DFT results

Formula & Symmetry & System & Functional & Result \\
\hline
hexagonal Cu$_6$InSn & P-6m2 & (11-20) slab, 5.4 Å film & r2SCAN meta-GGA & specific surface energy 1.02 J/m^2 \\
hexagonal Nb$_4$C$_2$SiSn & P-6m2 & neutral Si-on-C antisite, 32-atom cell, from the pure elements & DFT (PBEsol) & energy of formation 2.63 eV \\